At the DFT-r2SCAN level, tetragonal RhHg$_2$ (P4/mmm) (r2SCAN structure) shows a mean Fermi velocity v$_F$ of 8.92 ×10⁵ m/s.
According to DFT-r2SCAN, trigonal Pd$_{13}$Tl$_9$ (P$\bar{3}$m1) (r2SCAN structure) has a mean Fermi velocity v$_F$ of 5.40 ×10⁵ m/s.
At the DFT-PBEsol level, hexagonal YNi$_2$Al$_3$ (P6/mmm) (r2SCAN structure) shows a mean Fermi velocity v$_F$ of 5.38 ×10⁵ m/s.
According to DFT-PBEsol, hexagonal NiPdAs (P$\bar{6}$2m) (r2SCAN structure) has a mean Fermi velocity v$_F$ of 3.91 ×10⁵ m/s.
At the DFT-r2SCAN level, hexagonal Y$_2$RhSi$_3$ (P6$_3$/mmc) (r2SCAN structure) shows a mean Fermi velocity v$_F$ of 5.07 ×10⁵ m/s.
According to DFT-r2SCAN, monoclinic La$_2$Ni$_5$B$_4$ (C2/m) (r2SCAN structure, axes b < c < a) has a mean Fermi velocity v$_F$ of 3.19 ×10⁵ m/s.
At the LAK level, tetragonal Pt$_5$SiSb (P4/mmm) (r2SCAN structure) shows a mean Fermi velocity v$_F$ of 5.28 ×10⁵ m/s.
According to r2SCAN with spin–orbit coupling, orthorhombic Zr$_2$CuGe$_4$ (Cmcm) (r2SCAN structure, axes c < a < b) has a mean Fermi velocity v$_F$ of 5.82 ×10⁵ m/s.
According to r2SCAN with spin–orbit coupling, hexagonal LuNiP (P6$_3$/mmc) (r2SCAN structure) has a mean Fermi velocity v$_F$ of 4.99 ×10⁵ m/s.
According to r2SCAN with spin–orbit coupling, Hf5NiSb3 (P63/mcm) (r2SCAN structure) has a mean Fermi velocity v$_F$ of 3.74 ×10⁵ m/s.
According to DFT-PBEsol, orthorhombic SrCd$_2$ (Imma) (r2SCAN structure, axes a < b < c) has a mean Fermi velocity v$_F$ of 5.56 ×10⁵ m/s.
At the LAK level, D024 ZrPd3 (P63/mmc) (r2SCAN structure) shows a mean Fermi velocity v$_F$ of 6.03 ×10⁵ m/s.